Simulation summary

compound; symmetry; system; functional; remark; surface energy [J/m²]
NaZn2AlTe4; I-42m; (110) surface; r2SCAN+rVV10; -; 0.4
Ba2PbTiO6(221) surface; #99; -; r2SCAN; may be polar; 1.1